r²SCAN predicts that the (211) surface of CuInSi2P4 (space group I-4) has a surface formation energy of 1.1 J/m2.
r²SCAN gives ZnB6N6 (space group P-1) a magnetic moment of 0.0 μ_B/atom.
r²SCAN predicts that the (110) facet of iron monoaluminide (FeAl) (space group No. 123) has a surface formation energy of 1.9 J/m2.
Experimentally, BiSe (P-3m1) has a formation enthalpy of -46.1 kJ/mol (298.15 K). vdW-DF3-opt2 gives bismuth monoselenide (BiSe) (space group No. 139) an E_f of -0.2 eV/atom.
r²SCAN predicts that antiperovskite Mg3AsN (space group Pm-3m) has a crystal density of 3.64 g/cm³, an energy relative to the most stable decomposition products of -34 meV/atom and a crystal binding energy relative to isolated atoms of 3.46 eV/atom.
r²SCAN+rVV10 predicts that Pd2S3 (space group Pmmn) has a volume of 21 A^3/atom.
DD-r²SCANH with spin-orbit coupling predicts that CaZrN2 (space group I41/amd) has a computed band gap of 0.9 eV.
r²SCAN gives ZrCoBi₂ (space group No. 156) a volume of 23 A^3/atom.
r²SCAN+U gives MnTi₂O₆ (space group No. 60) a bulk modulus of 230 GPa.
r²SCAN predicts that ScPt5Si (space group P4/mmm) has a crystal density of 15.90 g/cm³, an energy relative to the most stable decomposition products of -26 meV/atom, a crystal binding energy relative to isolated atoms of 6.30 eV/atom and a density of states at the Fermi level of 0.31 per eV per atom.
HSE06 gives TlLaMgTeO₆ (space group No. 129) a computed band gap of 3.0 eV.
r²SCAN gives LiCaYMg₃N₄ (space group No. 7) a magnetic moment of 0.0 μ_B/atom.